{"formula": "amorphous SiO2 with 1.4 × 10¹⁴ free OH groups/cm²", "case": "etch step (*O)3Si(OH) + HF(g) + NH3(g) → (*O)2SiF(OH) + *OH + NH3(g) (HF breaking the Si-O back bond, with NH3 as the proton's relay), initial d(Si-O) = 1.62, 1.63, 1.65, 1.66 Å at the reacting Si, 1.66 Å bond broken, cell area 1.45 nm²", "xc": "r2SCAN+rVV10", "remark": "one patch of a glass that a learned potential made; one site of one small amorphous model; the surface is metastable, as it has a lower form", "E_coads(with ZPE) − E_coads(without ZPE) for both molecules before reaction [eV]": 0.17}